Computed values

Si, pair made of substitutional As and substitutional Pt (As_Si–Pt_Si), charge -1, spin 1, about C3v symmetry, nucleus: Si with 4 Si at 2.36 Å, 7.69 Å from the atom with the most spin, mean of 6 alike by DD-PBE0 on HSE06 geometries (remark: the ground state is unsure; sensitive to the k-mesh; rough, as it's sensitive to the k-mesh; the isotropic part lacks core polarization) → ²⁹Si isotropic hyperfine coupling constant -3.55 MHz, anisotropic ²⁹Si hyperfine constant b (A∥ = a + 2b) -0.86 MHz